First-principles data

rev-vdW-DF2 run on breakdown of RhCl(PF3)2 already adsorbed on rhodium (100) into RhCl(PF3)* and PF3* (remark: this method puts whole depositions too far uphill; a bond is so stretched that an adsorbate may be little more than its pieces) finished: reaction energy with each species adsorbed separately = -0.25 eV
PBE0-D3(BJ) on r2SCAN+rVV10 geometries run on hydrogenated amorphous silicon carbide (a-SiC:H, 42 at.% H, Si40C44H60 cell), reaction Si-C + HCl → Si-Cl + H-C of one molecule with one Si-C bond, attack at Si in 4-fold C coordination, breaking a typical 1.88 Å bond to C, which has 2 H and 2 Si nearest neighbors and bond angles of 107°, 108° and 111° with that bond (remark: the same calculation in r2SCAN+rVV10 missed its lab check on reaction energies; the glass is a bond-switching model) finished: ΔrE relative to the infinitely separated molecule and glass, negative if exoergic = 1.00 eV
RPBE//rev-vdW-DF2 run on bond scission in adsorbed HfNI2 yielding HfI2* + N* on the Hf/N termination of HfN(100) (remark: this method puts whole depositions too far uphill) finished: reaction energy with each species adsorbed separately = 2.54 eV
rev-vdW-DF2 run on the reaction CH3CCH2* → CH3C* + CH2* on Al/Cu-terminated θ-CuAl2(101) (remark: not checked against measurements) finished: reaction energy with each species adsorbed separately = 0.98 eV
optB88-vdW//rev-vdW-DF2 run on decomposition of surface-bound CH3OH to surface-bound CH2OH and H on Ru(0001) with 5.9 coadsorbed C2H5 per nm², cell cross-section 1.02 nm^2 (remark: not checked against measurements) finished: reaction energy with each species adsorbed separately = 0.32 eV
optB88-vdW//rev-vdW-DF2 run on formation of NiCl* and Cl* from NiCl2* on the Ni/Si-terminated NiSi(111) slab with CH3 preadsorbed at a surface density of 5.2 nm⁻², cell cross-section 1.16 nm^2 (remark: this method puts whole depositions too far uphill; the layer rearranges into a higher form than its reference, and a lower one may exist; it may split as it lands) finished: reaction energy with each species adsorbed separately = -0.22 eV
RPBE//rev-vdW-DF2 run on conversion of adsorbed Co(CH2CHCH2)(CO)3 and adsorbed hydrogen into adsorbed Co(CO)3 and adsorbed CH3CHCH2 on Co/Si-terminated CoSi2(110) (remark: this method puts whole depositions too far uphill; an adsorbed state has a lower form, perhaps behind a barrier) finished: reaction energy with each species adsorbed separately = -2.69 eV
r2SCAN+rVV10//rev-vdW-DF2 run on *HCOOH → *CHOH + *O on Ir(111) predosed with chlorine to 7.8 atoms nm⁻², cell cross-section 1.03 nm^2 (remark: not checked against measurements; the layer rearranges into a higher form than its reference, and a lower one may exist; the search may have missed a lower arrangement of the layer) finished: reaction energy with each species adsorbed separately = 0.60 eV